Formula; Symmetry; System; Functional; Workfunction [eV]
monoclinic NdFeGe₂(111) surface; #11; NM calculation; DFT-LDA; 4.25